[r2SCAN+rVV10] pristine amorphous HfO2, reaction HfCl4 → HfCl3* + Cl* (dissociative adsorption), in-plane supercell area of 1.19 nm² (remark: one patch of a glass that a learned potential made): vacuum-aligned highest occupied eigenvalue of the initial slab = -7.09 eV, lowest unoccupied eigenvalue of the slab prior to the step (E_vac = 0) = -2.84 eV, Δμz per cell at the TS relative to the surface before reaction (z along the outward normal) = -0.52 e Å
[r2SCAN+rVV10] hydroxylated α-quartz SiO2(0001) (9.7 geminal silanols/nm²), etch step (*O)2SiF2 + CF4(g) → (*O)SiF3 + *OCF3 (CF4 breaking the Si-O back bond), simulation cell of 1.44 nm²: pre-reaction highest occupied energy level of the slab with respect to vacuum = -8.17 eV, vacuum-referenced lowest unoccupied eigenvalue of the slab prior to the step = -1.95 eV, transition-state shift in the cell's outward dipole moment, referenced to the surface before the step = 0.41 e Å
[r2SCAN+rVV10] originally adsorbate-free Ge(100) with buckled dimer rows in p(2×2) order, with 1.6 H nm⁻² added by adsorption, surface area of 1.28 nm² per cell (remark: this method missed its lab check on level shifts): E_VBM − E_vac of the slab = -4.97 eV, conduction band minimum of the slab relative to vacuum = -4.49 eV
[r2SCAN+rVV10] H-saturated Si(001)-(2×1) surface, reaction SiH3CH3(g) + H* → SiH2CH3* + H2(g) (exchange with a surface group; the two bonds swap partners) at a surface Si atom, in-plane supercell area of 2.36 nm² (remark: its k-points omit Γ, so the gap may be too wide): vacuum-aligned highest occupied eigenvalue of the initial slab = -5.38 eV, lowest unoccupied eigenvalue of the slab prior to the step (E_vac = 0) = -3.40 eV, highest occupied level of the slab relative to the vacuum level after the reaction and removal of any gaseous product = -5.31 eV